Simulation summary

Calculations on Mn occupying Mo sites at the (211) twin boundary of C11b MoSi2 (Mo-site substitution at the loosest site, GB area per solute 0.85 nm²) with r2SCAN (remark: not checked against measurements) yield a segregation energy from a substitutional site in bulk MoSi2 (negative if bound) of -0.17 eV.